DFT results

Within r2SCAN+rVV10, a single carbon atom on a suspended single-layer 1H-WS2 membrane with one sulfur atom missing from its upper side (remark: barely checked against measurements) is found to have an energy relative to an adatom on the pristine sheet (at its deepest site) of -5.24 eV.